Computed values

[HSE06] zinc blende SiGe [F4̄3m, No. 216], H-O pair (Hᵢ–Oᵢ), ordered alloy, charge state 0, S = 1/2, approximately Cs symmetry (remark: this charge is never the stable one): net spin magnetization summed over all Ge sites = 0.66 electrons, net spin magnetization summed over all H sites = 0.01 electrons, net spin magnetization summed over all O sites = 0.05 electrons, net spin magnetization summed over all Si sites = 0.28 electrons